Computed values

SrPdCuAsSb in P4/nmm by optB88-vdW -> formation energy -0.64 eV atom⁻¹
TiRu4Al3 in P4/mmm by DFT-PBEsol -> density of states within about 0.2 eV of the Fermi energy 0.734 states/eV per atom
C10H24N2NiO6 in C2, at 1 GPa by r2SCAN+rVV10 -> magnetization M 0.05 μ_B/atom
VSn2S2Se4 in C2/m, on the lattice of TaSn2S2Se4 by PBEsol+DMFT -> largest screened d-shell local moment in the paramagnetic phase 1.265 μB, maximum short-time (τ = 0) d-shell moment 2.054 μB, quasiparticle mass renormalization 2.092
CoNi3 in P-6m2, biaxially strained by +1.5% in the (0001) plane by DFT (r2SCAN) -> strain perpendicular to the (0001) plane -0.919 %
Sb3Al2P4As in R3m by DFT-PBEsol (remark: doubtful: it relaxed to a cell whose proportions differ from the given one's by over 8%) -> density of states within about 0.2 eV of the Fermi energy 0.237 states/eV per atom
Cs4Cu4Tl4BiSb3 in R3m by DFT-PBEsol -> density of states within about 0.4 eV of the Fermi energy 0.287 states/eV per atom
Ta2CoMo6 in C2/m by DFT (r2SCAN) -> volume 15.7 A^3/atom
CdTeMoO6 in P-421m, +3% uniaxial strain along [110] by rVV10 -> ΔE vs. the undeformed cell 4.124 meV per atom, uniaxial stress (+ tensile, − compressive) 2.986 GPa
B2 FeAl, +3% shear, axes [001] and [110] by r2SCAN+SOC -> magnetization M 0.41 μ_B/atom
Ti4RuFe3 in I4/mmm, at 8 GPa by DFT (r2SCAN) -> volume 12.7 A^3/atom
As3Cl14Br in I4/m by MACE-MPA-0+D3(BJ) (machine-learned potential) -> volume 28.5 A^3/atom